According to PET-OMAD-S (machine-learned potential), Sc4AsTeSe3 in Cm, No. 8 has a vt (polycrystal) of 2.826 km/s and a Debye temperature from elastic wave velocities of 329.4 K.

At the HSE level, a neutral vacancy on the calcium sublattice in double perovskite FeCa2SbO6 (40-atom simulation cell) (remark: not the ground state) shows a theoretical largest energy gap near the Fermi level of 1.173 eV, a theoretical energy of the lowest unoccupied state relative to the highest occupied state of 1.173 eV, a net μ_spin per cell of 18 μB and a maximum site-projected spin moment of 4.159 μB.

According to HSE, the (0 0 1) facet of Pt4Ru5 in I4/mmm, No. 139 (5.7 Å thick film) (remark: doubtful: it includes the strain energy of another functional's geometry) has a surface energy per unit area of 3.0 J/m^2.

According to BEEF-vdW, a lead atom occupying a copper lattice site (site 1 of 2) in Cu3SbS4 in Pmn2_1, No. 31 (site fraction 1/12) has a density of states within about 0.4 eV of the Fermi energy of 0.385 states/eV per atom.

According to HSE, an antimony atom occupying a tellurium lattice site (site 2 of 4) in ordered HgSe0.125Te0.875 in P-42m, No. 111 (site fraction 1/14) has a theoretical energy of the lowest unoccupied state relative to the highest occupied state of 0.000 eV.

At the DFT-LDA level, a (001)-cut slab of RhLa3Se2 (with a thickness of about 9 Å, orientation given in the ordered crystal's own axes) shows a work function of 3.1 eV.

At the r2SCAN+rVV10 level, neutral antisite tin on the germanium sublattice in SnGeTe3 in P-31m, No. 162 (30-atom simulation cell) shows a density of states within about 0.4 eV of the Fermi energy of 0.320 states/eV per atom.

According to vdW-DF2, YB in R-3m, No. 166 has a density of states within about 0.4 eV of the Fermi energy of 0.764 states/eV per atom.

According to r²SCAN, a (10-10)-cut slab of Al6PdLa2 (thickness t ≈ 10 Å (ordered-cell indices), In substitution at the outermost Al sites) has a density of states within about 0.2 eV of the Fermi energy of 0.431 states/eV per atom.

According to r²SCAN, the (1 1 0) facet of PbO2 in I4/m, No. 87 (15.9 Å thick film) has a surface energy per unit area of 0.4 J/m^2.

At the GGA-PBEsol level, Pd3Ag2Hg4 in Fmm2, No. 42 shows a density of states within about 0.4 eV of the Fermi energy of 0.328 states/eV per atom and an alloy formation enthalpy from the I4/mmm parent compounds Hg4Ag5 and Hg4Pd5 of -20.10 meV per atom.

At the HSE level, a selenium atom occupying a sulfur lattice site in HfCuNS in R-3m, No. 166 (site fraction 1/8) shows a theoretical largest energy gap near the Fermi level of 1.758 eV and a theoretical energy of the lowest unoccupied state relative to the highest occupied state of 1.758 eV.

According to HSE, the (11-20) facet of BeSrSbH in P3m1, No. 156 (4.2 Å thick film) has a theoretical energy band gap of 2.0 eV.

According to GGA-PBEsol, a (100) film of Co3Si (about 8 Å thick, with Fe for the outermost Co) has a mean distance to the closest neighbouring atom of 2.352 Å, a distance between the outermost atomic planes of 6.401 Å and a separation between a replacement atom and the closest atom in the rest of the thin film of 2.378 Å.

At the rev-vdW-DF2 level, a silicon atom occupying a phosphorus lattice site in SnP2O6F2 in P-3, No. 147 (site fraction 1/6) shows a theoretical largest energy gap near the Fermi level of 4.131 eV and a theoretical energy of the lowest unoccupied state relative to the highest occupied state of 0.143 eV.

According to DFT-LDA, a (101)-cut slab of RbIF (thickness t ≈ 8 Å (ordered-cell indices), Cs substitution at the outermost Rb sites) has an electron affinity (EA) of 2.6 eV.

According to r2SCAN+rVV10, Mn2GeBr6 in C2/m has a maximum site-projected spin moment of 4.607 μB.

According to r²SCAN, CoPd4 in C2/m has a mean atomic volume of 14 Å^3/atom.

At the r²SCAN level, V3Ti3C5N in P4/mmm, No. 123 shows a cell parameter a of 2.992 Å and a unit-cell edge length c of 12.64 Å.

At the GGA-PBEsol level, a hafnium atom occupying a tantalum lattice site in Co4RhTa in F-43m, No. 216 (site fraction 1/4) shows a substitution energy of -0.5 eV.

At the r2SCAN+SOC level, Ag3CdCa4 in Im-3m, No. 229 (remark: doubtful: it includes the strain energy of another functional's geometry) shows an alloy formation enthalpy from the Pm-3m parent compounds CaAg and CaCd of 14.91 meV per atom.

At the DFT-LDA level, a calcium atom occupying a chromium lattice site (12-fold site) in Cr23C6 in Fm-3m, No. 225 (site fraction 1/23) (remark: doubtful: it includes the strain energy of another functional's geometry) shows a substitution energy of 2.6 eV.

According to GGA-PBEsol, Ta substituting for V (site 2 of 2) in V4InC2Sb in P-6m2 (1 in 16) has a substitution energy of 0.0 eV.

According to GGA-PBEsol, FeRhCaAs2 in F222, No. 22 has a theoretical energy band gap of 0.0 eV.

According to HSE, the (001) surface of scheelite-type ScVO4 in I41/a (13.2 Å film) has a VBM depth below vacuum of 8.9 eV.

According to GGA-PBEsol, a neutral vacancy on the zirconium sublattice in a sheet of ordered Zr0.75Ti0.25S2 (36-atom simulation cell) has a VBM depth below vacuum of 6.3 eV.

According to rev-vdW-DF2, Sn3PbS4 in Pm, No. 6 has a me* of 0.22 m_e.

According to PET-OMAD-S (machine-learned potential), Zn3Pt3Sc2Zr in Amm2, No. 38 has a mean atomic volume of 17 Å^3/atom.

According to DFT-LDA, the (110) surface of CaNiIn4 in Cmcm (8.5 Å film) has a density of states within about 0.2 eV of the Fermi energy of 0.651 states/eV per atom.

According to PET-OMat-S (machine-learned potential), Cu2PtY3Mg3 in P-62m, No. 189 has a ΔEf of -0.5 eV per atom.

According to DFT-LDA, YNiZnSi2 in I-4m2 has a density of states within about 0.4 eV of the Fermi energy of 0.252 states/eV per atom.

According to r²SCAN, Pb3SeTe2 in C2/c, No. 15 has a mean atomic volume of 33 Å^3/atom.